* CoMnB in P-62m: PBE maximum on-site magnetic moment 2.57 μB, μ_0M_s 1.54 T, magnitude of the spin polarisation P at the Fermi energy 53 %, ferromagnetic stabilization energy relative to the lowest competing magnetic order 29 meV per magnetic atom
* MnNaK2H5 in I4/mcm: r2SCAN maximum on-site magnetic moment 3.36 μB, μ_0M_s 0.00 T, ferromagnetic stabilization energy relative to the lowest competing magnetic order -31.3 meV per magnetic atom
* MoWCl6 in P-31c: r2SCAN+U+rVV10 maximum on-site magnetic moment 2.12 μB, μ_0M_s 0.00 T, ferromagnetic stabilization energy relative to the lowest competing magnetic order -27 meV per magnetic atom
* Fe2S in Pnma: r2SCAN+rVV10 maximum on-site magnetic moment 3.10 μB, μ_0M_s 1.84 T, magnitude of the spin polarisation P at the Fermi energy 99 %, ferromagnetic stabilization energy relative to the lowest competing magnetic order 34 meV per magnetic atom
* Sc2BiGdO6 in Pmn21: r2SCAN (remark: the magnetic order is undecided) maximum on-site magnetic moment 6.85 μB, μ_0M_s 0.64 T, ferromagnetic stabilization energy relative to the lowest competing magnetic order 0.0 meV per magnetic atom
* GdO(OH) in P4/nmm: r2SCAN maximum on-site magnetic moment 6.87 μB, μ_0M_s 0.00 T, ferromagnetic stabilization energy relative to the lowest competing magnetic order -2 meV per magnetic atom
* HfFe2LuO6 in Pc: r2SCAN+U maximum on-site magnetic moment 3.94 μB, μ_0M_s 0.00 T, ferromagnetic stabilization energy relative to the lowest competing magnetic order -81.4 meV per magnetic atom
* CrPt4AuZn4 in P4mm: PBE maximum on-site magnetic moment 3.04 μB, μ_0M_s 0.00 T, magnitude of the spin polarisation P at the Fermi energy 0.0 %, ferromagnetic stabilization energy relative to the lowest competing magnetic order -412 meV per magnetic atom
* WVSr2O6 in P21/c: r2SCAN+U maximum on-site magnetic moment 1.50 μB, μ_0M_s 0.00 T, ferromagnetic stabilization energy relative to the lowest competing magnetic order -73 meV per magnetic atom
* Al2MnNiO6 in R3: r2SCAN+U maximum on-site magnetic moment 2.58 μB, μ_0M_s 0.13 T, ferromagnetic stabilization energy relative to the lowest competing magnetic order -43 meV per magnetic atom
* Ni3Mn3La in P63/mmc: r2SCAN maximum on-site magnetic moment 3.98 μB, μ_0M_s 0.00 T, magnitude of the spin polarisation P at the Fermi energy 0.0 %, ferromagnetic stabilization energy relative to the lowest competing magnetic order -33 meV per magnetic atom
* potassium dithioferrate in I-4m2: PBE maximum on-site magnetic moment 3.00 μB, μ_0M_s 0.00 T, ferromagnetic stabilization energy relative to the lowest competing magnetic order -493 meV per magnetic atom; vs experiment: KFeS2 (phase not stated): ordered moment = 2.37 μB (single crystal, for Fe, 77 K, neutron diffraction)
* NaUOsO6 in P-31c: r2SCAN maximum on-site magnetic moment 1.19 μB, μ_0M_s 0.00 T, ferromagnetic stabilization energy relative to the lowest competing magnetic order -45.2 meV per magnetic atom
* Ti2Cs3Br9 in P63/mmc: r2SCAN+U+rVV10 maximum on-site magnetic moment 0.86 μB, μ_0M_s 0.00 T, ferromagnetic stabilization energy relative to the lowest competing magnetic order -19 meV per magnetic atom
* MnBe2O3 in Cmc21: r2SCAN+U maximum on-site magnetic moment 4.09 μB, μ_0M_s 0.00 T, ferromagnetic stabilization energy relative to the lowest competing magnetic order -56.6 meV per magnetic atom
* CoLa2BaO5 in I4/mcm: r2SCAN maximum on-site magnetic moment 2.33 μB, μ_0M_s 0.00 T, ferromagnetic stabilization energy relative to the lowest competing magnetic order -1 meV per magnetic atom
* manganese sulfate in P-1: r2SCAN+U maximum on-site magnetic moment 4.25 μB, μ_0M_s 0.00 T, ferromagnetic stabilization energy relative to the lowest competing magnetic order -4 meV per magnetic atom; vs experiment: MnSO4 (CrVO4 type): ordered moment = 4.8 μB (for Mn, neutron diffraction)
* Mo2Cr2N5 in I4/mmm: r2SCAN maximum on-site magnetic moment 2.32 μB, μ_0M_s 0.00 T, magnitude of the spin polarisation P at the Fermi energy 0.0 %, ferromagnetic stabilization energy relative to the lowest competing magnetic order -179 meV per magnetic atom
* ferrous hydroxychloride in Pm: r2SCAN+rVV10 maximum on-site magnetic moment 3.47 μB, μ_0M_s 0.96 T, ferromagnetic stabilization energy relative to the lowest competing magnetic order 56 meV per magnetic atom
* TaMnRbS4 in Ama2: r2SCAN+rVV10 maximum on-site magnetic moment 4.15 μB, μ_0M_s 0.00 T, ferromagnetic stabilization energy relative to the lowest competing magnetic order -7 meV per magnetic atom
* Mn3AsN in P-4m2: r2SCAN maximum on-site magnetic moment 3.73 μB, μ_0M_s 0.00 T, magnitude of the spin polarisation P at the Fermi energy 0.0 %, ferromagnetic stabilization energy relative to the lowest competing magnetic order -367 meV per magnetic atom
* NiFe3 in P4/mbm: r2SCAN maximum on-site magnetic moment 2.94 μB, μ_0M_s 2.28 T, magnitude of the spin polarisation P at the Fermi energy 61 %, ferromagnetic stabilization energy relative to the lowest competing magnetic order 120 meV per magnetic atom
* Ruddlesden-Popper CoSr2O4: r2SCAN+rVV10 maximum on-site magnetic moment 1.91 μB, μ_0M_s 0.28 T, magnitude of the spin polarisation P at the Fermi energy 33 %
* Li5Mn3O8 in P1: r2SCAN maximum on-site magnetic moment 3.12 μB, μ_0M_s 0.00 T, ferromagnetic stabilization energy relative to the lowest competing magnetic order -6 meV per magnetic atom